DFT results

intermetallic VPd3 in Pm-3m, +1.5% axial strain in the [001] direction
functional: r2SCAN+SOC
remark: doubtful: the cells may be in different spin or electronic states, so their differences needn't come from the stated change
magnetic moment per atom: 0.35 μB/atom

PuGe3 in Pm-3m
functional: OFR2
remark: not the ground state
magnetic moment per atom: 0.00 μB/atom

intermetallic FeMn3Pd3 in P1
functional: LDA
magnetic moment per atom: 0.00 μB/atom

Cr6Fe8Ni8As7 (chromium iron nickel arsenide) in I-42m
functional: PBE
magnetic moment per atom: 0.00 μB/atom